Calculated properties

Task: estimate the HSE06 ΔSCF on r²SCAN+rVV10 geometries result for a C atom (bonded to 2 H and C, and to Ga of the surface) of intact adsorbed C2H4 on am-InGaZnO4 with a surface OH concentration of 6.9 per nm² (coverage 0.86 per nm²) (remark: not checked against measurements; one small patch, and a learned potential made the glass; the surface is metastable, as it has a lower form; a bond of the surface opens).
Answer: C 1s binding energy minus that of C bonded to 2 H and C in gaseous C2H4 -2.15 eV

Task: estimate the r²SCAN ΔSCF on r²SCAN+rVV10 geometries result for a C atom (in C6H12; bonded to 2 H and 2 C; one of 2 alike) of reacted 3-hexyne (turned into C6H11 (with H from the slab, on H and Ru)) on Ru(0001) with 1 ML of H in fcc sites (coverage 0.99 per nm²) (remark: not checked against measurements; other products may be lower).
Answer: core-level C 1s binding-energy shift (relative to C bonded to 2 H and 2 C in gaseous hexyne, after adding the adsorbate-free surface's work function) -2.11 eV, initial-state part of the C 1s shift (relative to C bonded to 2 H and 2 C in gaseous hexyne, after adding the adsorbate-free surface's work function) 0.17 eV and final-state (screening) part of the C 1s shift (relative to C bonded to 2 H and 2 C in gaseous hexyne, after adding the adsorbate-free surface's work function) -2.28 eV

Task: estimate the PBEsol ΔSCF on r²SCAN geometries result for the Bi–C complex (Bi_Si–C_i) in Si-I (charge +1, atom: C with 3 Si at 1.74 to 1.81 Å, part of the defect) (remark: such values missed their lab check; one k-point can split like atoms by about 0.3 eV).
Answer: ΔE_B(C 1s) relative to C_Si (q = 0) -2.03 eV

Q: What does PBEsol ΔSCF on r²SCAN+rVV10 geometries give for a C atom (in a molecule with no bond to the surface; bonded to 2 H and 2 C; one of 2 alike) of intact adsorbed trimethyl(pyrrolidino)silane on α-cristobalite SiO2(101) slab with single (Q3) silanols at a coverage of 4.9 nm⁻² (coverage 0.61 per nm²) (remark: not checked against measurements)?
A: The core-level C 1s binding-energy shift (relative to C bonded to 2 H and 2 C in gaseous SiMe3(NC4H8)) is -0.08 eV.

Task: estimate the r²SCAN ΔSCF result for the As–H complex (As_C–H_i) in cubic diamond (C) (charge 0, atom: C with 3 C at 1.49 to 1.55 Å and 1 As at 1.79 Å, 1.8 Å from the defect) (remark: such values missed their lab check).
Answer: C 1s BE shift vs. pristine crystal -1.04 eV, initial-state component of the carbon 1s XPS chemical shift, referenced to the defect-free host -0.77 eV and final-state term of the C 1s CLS (referenced to the defect-free bulk) -0.27 eV

Task: estimate the r²SCAN ΔSCF on HSE06 geometries result for a C atom (bonded to 1 O at 1.48 Å and 3 Si at 1.89 to 1.91 Å; 3.2 Å from the defect's centre; 0.8 Å into the 4H-SiC from the interface at the C face (000-1) of 4H-SiC) at a C dangling bond (backed by three Si) with added F (charge 0; at the interface at the C face (000-1) of 4H-SiC) in a stack of SiO2 on the polar faces of 4H-SiC (model 3) (remark: atoms' shifts narrowly missed their lab check; one small model of the interface).
Answer: defect-induced shift in the C 1s binding energy of the same atom 0.03 eV

Q: What does r²SCAN ΔSCF on r²SCAN+rVV10 geometries give for a C atom (in C7H9Ru; bonded to 3 C and Ru) of the adsorbed product of the step O-H* + Ru(EtCp)2 → O-Ru(EtCp)* + EtCpH on OH-terminated m-HfO2(-111) (terminal OH: 2.3 nm⁻², bridging OH: 2.3 nm⁻²) (coverage 0.76 per nm²) (remark: not checked against measurements; the product may have lower forms)?
A: The core-level C 1s binding-energy shift (relative to C bonded to 3 C and Ru in gaseous Ru(EtCp)2) is 0.24 eV, the initial-state part of the C 1s shift (relative to C bonded to 3 C and Ru in gaseous Ru(EtCp)2) is 1.13 eV and the final-state (screening) part of the C 1s shift (relative to C bonded to 3 C and Ru in gaseous Ru(EtCp)2) is -0.89 eV.

Task: estimate the RPBE ΔSCF on r²SCAN+rVV10 geometries result for a C atom (in CCl2; bonded to 2 Cl) of reacted CCl4 (split into CCl2 (on Cu) and 2 × Cl (on Cu)) on adsorbate-free Cu (111) facet (coverage 1.14 per nm²) (remark: not checked against measurements; other products may be lower).
Answer: C 1s binding energy shift relative to C bonded to 4 Cl in gas-phase CCl4, with the work function of the adsorbate-free surface added -7.65 eV

Task: estimate the PBEsol ΔSCF on r²SCAN+rVV10 geometries result for a C atom (bonded to H and 2 C, and to 2 W of the surface) of intact adsorbed Ru(EtCp)2 on adsorbate-free W (110) facet (coverage 0.88 per nm²) (remark: not checked against measurements; partly dissociated, with a bond stretched by over 18%).
Answer: C 1s BE shift from Ru(EtCp)2 vapor (reference atom: C bonded to H, 2 C and Ru, with heavy neighbors at 1.43, 1.43 and 2.18 Å), with the work function of the surface before adsorption added -0.16 eV

Q: What does RPBE ΔSCF on r²SCAN+rVV10 geometries give for a C atom (in CH3; bonded to 3 H, and to Ir of the surface) of reacted AlHMe2 (split into CH3Al (on Ir), H (on Ir) and CH3 (on Ir)) on adsorbate-free Ir (111) facet (coverage 0.98 per nm²) (remark: not checked against measurements; other products may be lower)?
A: The core-level C 1s binding-energy shift (relative to C bonded to 3 H and Al in gaseous AlHMe2, after adding the adsorbate-free surface's work function) is -1.49 eV.

Q: What does PBEsol ΔSCF on r²SCAN+rVV10 geometries give for a C atom (bonded to 3 H and C; C-C 1.54 Å) of intact adsorbed AlEt3 on (111)-oriented CoSi2 with a bare surface ending in the atomic planes Si, Co, Si (coverage 0.91 per nm²) (remark: not checked against measurements; at best metastable, as a reacted form is lower)?
A: The core-level C 1s binding-energy shift (relative to C bonded to 3 H and C in gaseous AlEt3, after adding the adsorbate-free surface's work function) is -0.94 eV.

Q: What does RPBE ΔSCF on r²SCAN+rVV10 geometries give for a C atom (in C8H10O2Ru; bonded to O and Ru, and to Pt of the surface; one of 2 alike) of the adsorbed product of the step Ru(dmbd)(CO)3 → Ru(dmbd)(CO)2* + CO* (dmbd = 2,3-dimethylbutadiene) on bare Pt(111) (coverage 0.94 per nm²) (remark: not checked against measurements; the program warned about the relaxation's electronic state; the product may have lower forms)?
A: The shift in carbon 1s binding energy, after adding the work function of the surface without adsorbates, from that of carbon bonded to oxygen and ruthenium in Ru(dmbd)(CO)3 vapor is -1.45 eV.